Computed values

When NTi [Fm-3m] (under uniaxial strain perpendicular to (100), in-plane lattice parameters fixed) is calculated with r²SCAN (remark: past the first instability in r2SCAN), the distance between the Ti-N neighbours that the load stretches most (at 9% tensile strain) is 2.306 Å, the distance between the Ti-N neighbours that the load stretches most (at 12% tensile strain) is 2.370 Å, the distance between the Ti-N neighbours that the load stretches most (at 15% tensile strain) is 2.433 Å, the distance between the Ti-N neighbours that the load stretches most (at 18% tensile strain) is 2.497 Å and the distance between the Ti-N neighbours that the load stretches most (at 21% tensile strain) is 2.560 Å.